PET-OMat-S (machine-learned potential) predicts that a (100) slab of monoclinic NiFe (C2) (8.1 Å thick film) has a surface energy of 2.0 J/m^2.
LDA predicts that a (001) slab of tetragonal lithium aluminium oxide (LiAlO₂) (P4₁2₁2) (6.3 Å thick film) (remark: doubtful: it includes the strain energy of another functional's geometry) has a surface energy of 1.8 J/m^2.